At the DFT (r2SCAN) level, O at a vacancy trap on the Zr sublattice of zirconium diboride (space group P6/mmm) (O coordinated by 2 B) shows a q_Bader(O) of -1.64 e and an O Bader volume of 10.8 Å^3.
At the DFT (r2SCAN) level, Si on Hf's site next to Sr on Hf's site in HfZrO4 (space group Pc) (polar orthorhombic phase, Hf and Zr in alternate (001) planes, charge -2) shows a q_Bader(O) for one atom 3.3 Å from the defect center of -1.50 e, a q_Bader(O) for one atom 3.5 Å from the defect center of -1.31 e, a q_Bader(O) for one atom 3.7 Å from the defect center of -1.28 e, a q_Bader(O) for one atom 3.8 Å from the defect center of -1.32 e, a q_Bader(O) for one atom 4.0 Å from the defect center of -1.33 e and a q_Bader(O) for one atom 4.1 Å from the defect center of -1.35 e.
According to DFT (r2SCAN), the complex formed by La substituting for Al and La substituting for Al (LaAl–LaAl) in α-aluminum oxide (defect charge of 0) has a q_Bader(O) for one atom 3.0 Å from the defect center of -1.62 e, a q_Bader(O) for one atom 3.1 Å from the defect center of -1.62 e, a q_Bader(O) for one atom 3.5 Å from the defect center (lower of 2 distinct values at this distance) of -1.67 e, a net Bader charge of one oxygen atom located 3.5 Å from the center of the defect, for the higher-valued of 2 kinds of site there of -1.58 e, an O Bader charge averaged over 2 atoms located 3.7 Å from the center of the defect of -1.60 e and a q_Bader(O) for one atom 4.0 Å from the defect center of -1.66 e.
According to DFT (r2SCAN), the complex formed by Si substituting for Zr and Ge substituting for Zr (SiZr–GeZr) in m-zirconium dioxide (charge 0, atom: O with 1 Si at 1.67 Å and 2 Zr at 2.34 to 2.38 Å, 1.7 Å from the defect) has a ground-state Bader charge of O of -1.51 e and a change in O Bader charge relative to the perfect crystal of -0.15 e.
According to DFT (r2SCAN), the complex formed by Nb substituting for Hf and La substituting for Hf (NbHf–LaHf) in monoclinic hafnia (space group P2_1/c) (charge 0, atom: O with 1 Nb at 1.95 Å and 2 Hf at 2.13 to 2.18 Å, 1.9 Å from the defect) has a ground-state Bader charge of O of -1.23 e and a change in O Bader charge relative to the perfect crystal of 0.06 e.
At the r2SCAN on r2SCAN+rVV10 geometries level, an O atom (bonded to C; O-C 1.14 Å; one of 3 alike) of intact adsorbed Mo(CO)6 on bare Pt(111) slab (surface concentration Γ = 0.94 nm⁻²) (remark: at best metastable, as a reacted form is lower) shows a ground-state Bader charge of O of -1.11 e.
According to r2SCAN on r2SCAN+rVV10 geometries, a surface O atom (bonded to 2 Ti, and to In of the adsorbate; level with the adsorbate-free surface's top heavy atom; one of 2 alike) beside the adsorbed product of the step InMe3 → InMe2* + Me* on bare (110) surface of rutile TiO2 (surface concentration Γ = 0.87 nm⁻²) (remark: the product may have lower forms) has a ground-state Bader charge of O of -1.17 e and a net Bader charge of the core-ionized oxygen atom, core-hole charge included of -0.76 e.
At the r2SCAN on r2SCAN+rVV10 geometries level, a surface O atom (bonded to 4 Zn; 0.1 Å below the adsorbate-free surface's top heavy atom) beside reacted NF3 (split into FN (on O) and 2 × F (on Zn)) on clean wurtzite ZnO(10-10) (surface concentration Γ = 0.75 nm⁻²) (remark: other products may be lower) shows a ground-state Bader charge of O of -1.26 e and a net Bader charge of the core-ionized oxygen atom, core-hole charge included of -0.79 e.
At the r2SCAN on r2SCAN+rVV10 geometries level, an O atom (bonded to C and Si, and to Ge of the surface) of intact adsorbed Si(OEt)4 on clean Ge(100)-p(2×2) with buckled dimers (surface concentration Γ = 0.78 nm⁻²) shows a ground-state Bader charge of O of -1.36 e, a net Bader charge of the core-ionized oxygen atom, core-hole charge included of -0.82 e and a core-hole-induced increase in the adsorbate's Bader electron count (overestimates CT) of 0.20.
According to r2SCAN on r2SCAN+rVV10 geometries, a surface O atom (bonded to 4 Mg, and to Hf of the adsorbate; 0.4 Å above the adsorbate-free surface's top heavy atom) beside intact adsorbed Hf(NEtMe)4 on clean (100)-oriented MgO surface (surface concentration Γ = 0.71 nm⁻²) has a ground-state Bader charge of O of -1.61 e and a net Bader charge of the core-ionized oxygen atom, core-hole charge included of -0.94 e.
At the DFT (r2SCAN) level, an extra O atom in amorphous Ti60Ni40 (in one cell, at the highest saddle of the easiest endless path, with nearby atoms Ti 1.93, Ni 1.96, Ti 1.97, Ti 2.08 Å away) (remark: a learned potential made the glass) shows a Bader atomic charge q(O) of -1.33 e, a partial atomic volume Ω_O (rough estimate) of 4.8 Å^3, a change in supercell magnetic moment upon O insertion of 0.04 μB and a maximum host-atom displacement d_max (found for nickel) of 0.71 Å.
According to DFT (r2SCAN), a vacancy of Al next to a vacancy of O in rhombohedral LaAlO3 (space group R-3c) (charge -3, atom: O with 1 Al at 1.81 Å and 4 La at 2.40 to 2.70 Å, 2.0 Å from the defect) (remark: the vacancy's electrons may be shared out unevenly) has a ground-state Bader charge of O of -1.46 e and a change in O Bader charge relative to the perfect crystal of 0.09 e.